Experiment gives unstrained BP (F-43m) an electron mobility of 40 cm²/(V s) (300 K). Experiment gives unstrained BP (sphalerite, F-43m) a hole mobility of 70 cm²/(V s) (300 K, low-temperature form). At the PBEsol on HSE06 bands+SOC level, cubic BP (under uniaxial strain of +2.4% in the [001] direction) shows an orientation-averaged electron mobility at 300 K of 1692 cm² V⁻¹ s⁻¹, an electron mobility along the stress direction at 300 K of 2374 cm² V⁻¹ s⁻¹, a μn (⊥ stress, avg., 300 K) of 1351 cm² V⁻¹ s⁻¹, a directionally averaged hole mobility at 300 K of 2050 cm² V⁻¹ s⁻¹, a 300 K mobility of holes in the loading direction of 2585 cm² V⁻¹ s⁻¹ and a μp (⊥ stress, avg., 300 K) of 1782 cm² V⁻¹ s⁻¹.
At the MACE-MPA-0 (machine-learned potential) level, RuCuTi2 in P4/mmm shows a lowest optical phonon frequency at Γ (imaginary shown as negative) of 125.5 cm⁻¹.
According to GGA-PBE, IrRu in R-3m, #166 has an average volume per atom of 14.1 Å³/atom.
At the GGA-PBEsol level, AlTi in P4/mmm, #123 (superlattice with a 3 + 3 repeat) shows an out-of-plane (c-axis) ρλ product of 15.07 10⁻¹⁶ Ω m².